Simulation summary

## CH2OH on acac-precovered Ir(111) (1.9 acac/nm²), 1.61 nm² cell, acac: acetylacetonate
optB88-vdW//rev-vdW-DF2 results
remark: the same calculation in rev-vdW-DF2 missed its lab check on clean surfaces; the clean surface's cell may differ in width
change in adsorbate binding energy from the clean surface (positive = weakened, negative = strengthened): -0.07 eV

## Mo(N(CH3)2)4 adsorbed on Mo(110) precovered with 5.7 CH3 per nm², 1.75 nm² cell
rev-vdW-DF2 results
remark: this method missed its lab check on clean surfaces; an adsorbed state may be short-lived
change in adsorbate binding energy from the clean surface (positive = weakened, negative = strengthened): 3.37 eV

## C2H5(ads) on Rh(111) at a preadsorbed hfac coverage of 1.3 nm⁻², 1.57 nm² cell, hfac: hexafluoroacetylacetonate
RPBE//rev-vdW-DF2 results
remark: the same calculation in rev-vdW-DF2 missed its lab check on clean surfaces; the clean surface's cell may differ in width
change in adsorbate binding energy from the clean surface (positive = weakened, negative = strengthened): -0.04 eV

## chd adsorbed on Ru(0001) precovered with 1.9 (Cp) per nm², 1.59 nm² cell, chd: 1,3-cyclohexadiene
RPBE//rev-vdW-DF2 results
remark: the same calculation in rev-vdW-DF2 missed its lab check on clean surfaces; the clean surface's cell may differ in width
change in adsorbate binding energy from the clean surface (positive = weakened, negative = strengthened): 0.65 eV